Calculated properties

Sr2YRh4Sb3 (space group P-4m2, tetragonal), point defect Sr_i (q = 0), supercell size: 30 atoms by r2SCAN+SOC (remark: doubtful: the average over energy may be far from the value at the Fermi level itself, and can even change the other way) -> electronic density of states near the Fermi level (within about 0.4 eV) 0.545 states/eV per atom